Computed values

Task: estimate the r2SCAN ΔSCF on r2SCAN+rVV10 geometries result for a C atom (in a molecule with no bond to the surface; bonded to 3 H and N; one of 4 alike) of intact adsorbed SiH2(NMe2)2 on α-cristobalite SiO₂(101) surface with 4.9 single silanol groups per nm² (coverage 0.61 per nm²) (remark: not checked against measurements).
Answer: core-level C 1s binding-energy shift (relative to C bonded to 3 H and N in gaseous SiH2(NMe2)2) 0.40 eV, initial-state part of the C 1s shift (relative to C bonded to 3 H and N in gaseous SiH2(NMe2)2) 1.02 eV and final-state (screening) part of the C 1s shift (relative to C bonded to 3 H and N in gaseous SiH2(NMe2)2) -0.62 eV